With r²SCAN+U, we obtain for MgAl4V3O4(BO3)4 (space group Pm, no. 6) a compression modulus of 175 GPa. Calculations on CrRu2Ir (space group Cmcm, no. 63) with DFT-r2SCAN yield a compression modulus of 263 GPa. With r²SCAN+U, we obtain for MnFe6In3GaTiO18 (space group P312, no. 149) a compression modulus of 182 GPa. Calculations on La2Be2GeSi (space group P63mc) with DFT-PBEsol yield a compression modulus of 80 GPa. With DFT-r2SCAN, we obtain for Mn2WSi (space group Fm-3m, no. 225) a compression modulus of 300 GPa. With DFT-r2SCAN, we obtain for ReIrB2 (space group P-6m2, no. 187) (spin-restricted) a compression modulus of 349 GPa. Calculations on V2WO8 (space group Cm, no. 8) with DFT-r2SCAN yield a compression modulus of 95 GPa. Calculations on Fe4O7 (space group C2/c, no. 15) with r²SCAN+U yield a compression modulus of 133 GPa.